Calculated properties

[PBEsol on r2SCAN geometries] an extra K atom in amorphous In2O3, charge +1, Fermi level at mid-gap, mean over cells' lowest sites (remark: not checked against measurements; a learned potential made the glass): formation energy with μ_K = E(bulk K) = -1.76 eV, solution energy referenced to the isolated K atom = -2.69 eV
[PBEsol on HSE06 geometries] rutile tin dioxide, complex formed by nitrogen at the oxygen position and the hydrogen interstitial, charge +1, spin 1/2, about Cs symmetry, nucleus: H with 1 O at 0.98 Å, part of the defect, 3.05 Å from the atom with the most spin (remark: a lower, rearranged state exists): ¹H isotropic hyperfine coupling constant = 0.66 MHz, ¹H anisotropic hyperfine constant b (A∥ = a + 2b) = 2.27 MHz, local spin population from Voronoi analysis = 0.000 electrons
[HSE06] oxygen vacancy with incorporated nitrogen near the interface between amorphous HfO2 and the amorphous InGaZn4O7 beneath it, 0.6 Å into the amorphous InGaZn4O7 from interface 1 (remark: one site in one model): net spin moment, q = -1 = 0.00 μB, shortest bond distance from the N atom, to a neighbouring Ga, charge state -1 = 1.87 Å, IAO partial charge on N (charge state -1) = -1.27 e
[harmonic transition-state theory on optB88-vdW//rev-vdW-DF2] B2(a) → 2 B(a) over Ir(211) (remark: the same calculation in rev-vdW-DF2 missed its lab check on barriers; the saddle has no imaginary mode on a rigid slab; the barrier may be too low, as DFT didn't follow the whole path): log10 of the rate constant of the forward reaction in s⁻¹ at 200 °C = 9.8, log10 of the rate constant of the forward reaction in s⁻¹ at 300 °C = 10.3, log10 of the rate constant of the forward reaction in s⁻¹ at 400 °C = 10.7, log10 of the backward rate constant in site⁻¹ s⁻¹ at 300 °C and unit coverages = 1.3
[r2SCAN] unsaturated Si bond (backing atoms Ge, Ge, O) in the vicinity of the boundary between HfO2/SiO2 and Si0.75Ge0.25(001) constrained to the Si in-plane lattice parameter, 0.4 Å into the Si0.75Ge0.25 from interface 4, the lower (001) face of Si0.75Ge0.25 against SiO2, total charge 0, reaction: Si-H → bare Si + H on a nearby anion (remark: one path at one site in one model; the end is hardly a minimum; the products have a lower arrangement; the same calculation in HSE06 missed its lab check): reverse activation energy = 0.01 eV, energy difference between final and initial states, E_f − E_i = 2.59 eV
[ωB97M-V//r2SCAN+rVV10] AlN(0001), with NH2 on three in four of the top Al atoms and NH3 on the rest, butylphosphonic acid adsorbed, 1.00 nm² cell (remark: not checked against measurements; the polar slab has an unscreened field): non-dissociative adsorption energy (negative if bound) = -1.01 eV
[LAK on r2SCAN geometries] a-In-Zn-O (cation ratio In:Zn = 5:1), H atom (of a hydroxyl; nearest O at 1.014 and 1.53 Å; its O has In at 2.13 Å (which has 6 O), In at 2.42 Å (5 O), In at 2.50 Å (6 O), In at 2.62 Å (5 O)) at interstitial H (charge -1; as a hydroxyl; nearest metals In at 2.5 Å, In at 2.6 Å, In at 2.6 Å, In at 2.7 Å and In at 3.0 Å) (remark: such values missed their lab check, which had only other elements; a learned potential made the glass; it may ionize in a larger cell; metals trap two of the electrons, and in HSE06 such forms are almost never as stable as charge +1; includes a lasting rearrangement of the glass): quadrupolar coupling C_Q(²H) = 0.151 MHz, quadrupolar asymmetry parameter η_Q = 0.04
[transition-state theory on optB88-vdW//r2SCAN+rVV10] OH-terminated amorphous SiO2 (4.1 OH nm⁻²), reaction O-H* + benzaldehyde → O-(benzaldehyde·H)*, 1.45 nm² cell, gas at 10 Pa (remark: r2SCAN+rVV10 missed its lab check on sticking probabilities; one patch of a glass that a learned potential made; the product can fall back, so it assumes a further step that takes 1 s; the slab has a lower form): log10 of the net turnover frequency in s⁻¹ at 150 °C, neglecting competing reactions = -7.7, log10 of the net turnover frequency in s⁻¹ at 250 °C, neglecting competing reactions = -7.1, log10 of the net turnover frequency in s⁻¹ at 350 °C, neglecting competing reactions = -8.3, log10 of the net turnover frequency in s⁻¹ at 450 °C, neglecting competing reactions = -9.3
[CCSD(T)//PBE0-D3(BJ)] gas-phase reaction InBr3(NMe3) → InBr3 + NMe3: bond dissociation enthalpy (BDE) at 298 K = 150.0 kJ/mol
[ωB97M-V/SMD//B3LYP-D4] second transition state for In–O bond cleavage in the In2O3 cluster model InF2(H2O)-OIn(OH)2(H2O) by HF and H3O⁺ in aqueous solution, 3 further explicit waters, etchant at 1 mol/L, its parts already together, a path on which the metal first binds the new group; at this point: In-O breaks: WBI of the In–O bond to the leaving group = 0.07, IAO-derived charge of the indium center = 1.70 e, IAO partial charge of the leaving oxygen atom = -0.90 e
[DD-PBE0 on HSE06 geometries] α-Al2O3 (R-3c), Zr on Al's site, charge -1, spin 1, about C3 symmetry, nucleus: Al with 6 O at 1.82 to 2.01 Å, 3.45 Å from the atom with the most spin, mean of 3 alike: aluminum-27 nuclear quadrupole coupling eQV_zz/h = -8.19 MHz, local spin population from Voronoi analysis = 0.004 electrons
[rev-vdW-DF2 on r2SCAN+rVV10 geometries] CaMgSi2O6 with an amorphous structure, reaction Si-O + H2O → Si-OH + H-O of one molecule with one Si-O bond, at one 1.91 Å bond picked for a low product, with the attacked Si bonded to 5 O, and the leaving O to 2 Si and 1 Mg at angles of 93° and 138° to the bond (remark: not checked against measurements; a learned potential made the glass; other bonds change too; the search is unsure in glasses with a metal): relative energy ΔE of the reactant complex (free gas + empty glass = 0) = -0.44 eV
[PBE0-D3(BJ)] gaseous Co(acac)3, acac: acetylacetonato: interatomic distance between the central cobalt atom and the oxygen atom of the ligand = 1.875 Å, q(Co) of the central atom, IAO = 1.35 e, atoms-in-molecules (AIM) charge of the central Co atom = 1.58 e
[RPBE ΔSCF on r2SCAN+rVV10 geometries] gaseous bis(acetylacetonato)tin (Sn(acac)2), O atom (bonded to C and Sn; one of 4 alike), isolated molecule: O 1s binding energy (referenced to the vacuum level, calibrated to one measured line) = 536.56 eV, O 1s CLS relative to O coordinated to 2 H in an isolated H2O molecule = -3.34 eV
[PBE0-D3(BJ)//ωB97X-D3(BJ)] gas-phase dissociative electron attachment e⁻ + ZnCl(hmds) → ZnCl⁻ + hmds, hmds: bis(trimethylsilyl)amido (remark: not checked against measurements): thermochemical onset at 0 K = 1.73 eV
[ωB97M-V//ωB97X-D3(BJ)] the gas-phase dissociation Ta(SiH3)F4⁺ (rearranged) → Ta(SiH3)F3 + F⁺ (remark: not checked against measurements): dissociation energy (T = 0 K) = 15.05 eV
[LAK on r2SCAN geometries] amorphous oxide with a metal composition of In:Ga:Zn = 5:1:6, O atom (bonded to 2 In and 2 Zn at 1.99 to 2.15 Å) (the lower in coupling of 2 such), defect-free, quenched sample 2 (remark: such values missed their lab check; a learned potential made the glass): ¹⁷O QCC (C_Q) = -2.23 MHz
[PBEsol on r2SCAN geometries] tantalum carbide (No. 225), 1/2[110](001) slip (remark: not checked against measurements): unstable SFE with out-of-plane relaxation only = 2523 mJ/m²
[scalar-relativistic ωB97M-V] Cl + Co system (two neutral atoms in free space), lowest electronic state found, relative to the separate atoms (remark: not checked against measurements): pair potential V(r) at r = 0.2 Å = 8741.7 eV, pair potential V(r) at r = 0.25 Å = 5469.5 eV, pair potential V(r) at r = 0.3 Å = 3573.0 eV, pair potential V(r) at r = 0.35 Å = 2400.9 eV, pair potential V(r) at r = 0.4 Å = 1662.3 eV, pair potential V(r) at r = 0.45 Å = 1191.2 eV
[r2SCAN ΔSCF] a-Ga-Zn-O (cation ratio Ga:Zn = 1:1), Zn atom (neighbours O at 1.90, 1.95, 2.02 and 2.02 Å; nearest metal Ga at 2.81 Å; 2.21 Å from the defect) at an O vacancy (charge +2; the missing O was bonded to 1 Ga and 2 Zn; nearest metals Ga at 1.8 Å, Zn at 2.1 Å, Zn at 2.2 Å, Ga at 3.2 Å and Zn at 3.5 Å) (remark: not checked against measurements; a learned potential made the glass; without the cell's charged background, about 0.2 eV higher per unit of positive charge): ΔBE(Zn 2p) relative to the Zn mean in the defect-free film = 0.04 eV
[r2SCAN+rVV10] otherwise H-covered 4H-SiC(000-1) with bilayer steps, band of the antisymmetric Si-H stretch of SiH3 bonded to Si (one mode per cell) at the reacting site after the step SiH4(g) → SiH3* + H* (at an atom of a step's edge and the lower terrace's nearest (bare Si and bare C); with very narrow terraces), 2.6 nm² cell (remark: not checked against measurements; the product may have lower forms): integrated IR absorption intensity per cell, polarised along the surface normal = 0.0 km/mol
[LAK ΔSCF on r2SCAN geometries] amorphous InGaZnO4, Zn atom (neighbours O at 1.99, 1.99 and 2.00 Å; H at 1.59 Å; nearest metal Zn at 2.69 Å; 1.59 Å from the defect) at an O vacancy holding two H (charge 0; as two H on metals; the missing O was bonded to 1 Ga and 3 Zn; nearest metals Zn at 1.7 Å, Zn at 1.9 Å, Zn at 2.5 Å, Ga at 3.1 Å and In at 3.4 Å) (remark: not checked against measurements; a learned potential made the glass): ΔBE(Zn 2p) relative to the Zn mean in the defect-free film = 0.18 eV
[DD-PBE0 on HSE06 geometries] cubic indium(III) oxide, complex formed by a native oxygen interstitial and a native oxygen interstitial, charge +1, spin 1/2, about C1 symmetry, nucleus: In with 6 O at 2.08 to 2.23 Å, 3.13 Å from the atom with the most spin (remark: the isotropic part lacks core polarization): A_iso(¹¹⁵In) = -23.8 MHz, anisotropic ¹¹⁵In hyperfine interaction constant b (A∥ = a + 2b) = 1.65 MHz
[PBE0-D3(BJ) on r2SCAN+rVV10 geometries] hydrogenated amorphous silicon carbide (SiC:H) with 42% H (modelled as Si40C44H60), reaction Si-CH3 + HF → Si-F + CH4 of one molecule with one Si-CH3 bond, at one 1.86 Å bond picked as typical, with the attacked Si bonded to 4 C, and the leaving C to 3 H and 1 Si at angles of 107°, 113° and 114° to the bond (remark: not checked against measurements; the glass is a bond-switching model): relative energy ΔE of the reactant complex (free gas + empty glass = 0) = -0.02 eV